Computed values

We ran rev-vdW-DF2 on 1T-ZrS2 and found that its average lattice thermal conductivity at 300 K is 12.09 W/m·K, its 300 K lattice thermal conductivity (LTC) transverse to the c axis is 16.24 W/m·K, its κph ∥ c at 300 K is 3.768 W/m·K and its average lattice thermal conductivity of the isotopically pure crystal at 300 K is 12.28 W/m·K. As measured, ZrS2 (P-3m1) has a thermal conductivity of 2.22 W/(m K).
When tetragonal Al5P4As (I-4m2) (under uniaxial strain of -1.2% in the [100] direction) is calculated with PET-OMAD-S (machine-learned potential), the average lattice thermal conductivity at 300 K is 39.01 W/m·K, the 300 K lattice thermal conductivity (LTC) transverse to the c axis is 45.51 W/m·K and the average lattice thermal conductivity of the isotopically pure crystal at 300 K is 39.01 W/m·K.
When trigonal lanthanum yttrium oxide (LaYO3) (P3m1) (superlattice period 1 + 1) is calculated with DFT-PBEsol, the average lattice thermal conductivity at 300 K is 4.964 W/m·K, the 300 K lattice thermal conductivity (LTC) transverse to the c axis is 4.908 W/m·K, the κph ∥ c at 300 K is 5.077 W/m·K and the average lattice thermal conductivity of the isotopically pure crystal at 300 K is 4.965 W/m·K.
When orthorhombic TiGeO4 (P21212) is calculated with PET-OMat-S (machine-learned potential), the average lattice thermal conductivity at 300 K is 7.226 W/m·K and the average lattice thermal conductivity of the isotopically pure crystal at 300 K is 7.294 W/m·K.
We ran DFT-r2SCAN on B4 MgSe and found that its average lattice thermal conductivity at 300 K is 25.39 W/m·K, its 300 K lattice thermal conductivity (LTC) transverse to the c axis is 24.22 W/m·K, its κph ∥ c at 300 K is 27.72 W/m·K and its average lattice thermal conductivity of the isotopically pure crystal at 300 K is 28.10 W/m·K.
When In2AlAsSb2 (I-4m2) (+1.5% biaxial strain in the (001) plane) is calculated with PET-OMat-S (machine-learned potential), the average lattice thermal conductivity at 300 K is 11.60 W/m·K, the 300 K lattice thermal conductivity (LTC) transverse to the c axis is 13.01 W/m·K and the average lattice thermal conductivity of the isotopically pure crystal at 300 K is 11.65 W/m·K.
We ran DFT-PBEsol on Hg5Se3Te2 (R3m) (remark: doubtful: two programs disagree under PBEsol; metallic, and in good metals electrons carry most of the heat; the lattice part leaves out scattering by electrons, so may be too high) and found that its average lattice thermal conductivity at 300 K is 0.820 W/m·K, its 300 K lattice thermal conductivity (LTC) transverse to the c axis is 0.854 W/m·K, its κph ∥ c at 300 K is 0.752 W/m·K and its average lattice thermal conductivity of the isotopically pure crystal at 300 K is 0.821 W/m·K. As measured, HgTe0.4Se0.6 (alloy, zincblende, F-43m) has a thermal conductivity of 0.74 W/(m K) (polycrystal, 293 K, lattice part).
We ran PET-OMat-S+D3(BJ) (machine-learned potential) on ferroelectric LiNbO3 (R3c) (-1% biaxial strain in the (0001) plane) and found that its average lattice thermal conductivity at 300 K is 5.268 W/m·K, its 300 K lattice thermal conductivity (LTC) transverse to the c axis is 4.831 W/m·K, its κph ∥ c at 300 K is 6.140 W/m·K and its average lattice thermal conductivity of the isotopically pure crystal at 300 K is 5.279 W/m·K. In experiments on unstrained LiNbO3 (R3c), the thermal conductivity is 4.6 W/(m K), the thermal conductivity is 4.5 W/(m K) (single crystal, in the basal plane, 300 K) and the thermal conductivity is 4.4 W/(m K) (single crystal, along c, 300 K).
When rhombohedral indium gallium phosphide (InGa3P4) (R3m) is calculated with PET-MAD-S 1.6 (machine-learned potential), the average lattice thermal conductivity at 300 K is 37.66 W/m·K, the 300 K lattice thermal conductivity (LTC) transverse to the c axis is 42.19 W/m·K, the κph ∥ c at 300 K is 28.61 W/m·K and the average lattice thermal conductivity of the isotopically pure crystal at 300 K is 39.23 W/m·K.
When ReAlSi (I4mm) is calculated with PET-OMat-S (machine-learned potential), the average lattice thermal conductivity at 300 K is 19.95 W/m·K, the 300 K lattice thermal conductivity (LTC) transverse to the c axis is 20.36 W/m·K, the κph ∥ c at 300 K is 19.11 W/m·K and the average lattice thermal conductivity of the isotopically pure crystal at 300 K is 20.15 W/m·K.
When monoclinic hafnium zirconium oxide (HfZrO4) (P21/c) is calculated with PET-MAD-S 1.6 (machine-learned potential), the average lattice thermal conductivity at 300 K is 14.13 W/m·K and the average lattice thermal conductivity of the isotopically pure crystal at 300 K is 14.24 W/m·K.
We ran DFT-PBEsol on monoclinic PdSeO4 (C2/c) (remark: doubtful) and found that its average lattice thermal conductivity at 300 K is 5.476 W/m·K and its average lattice thermal conductivity of the isotopically pure crystal at 300 K is 5.509 W/m·K.